DFT results

Within PBEsol, cubic perovskite silver tantalate ((001) biaxial strain, ε_∥ = +4.5%, ε_⊥ = 0) is found to have a mean distance to the closest neighbouring atom of 2.191 angstrom, a minimum first-shell distance around O of 1.979 angstrom and a maximum distance from O to its first-shell neighbors of 2.068 angstrom.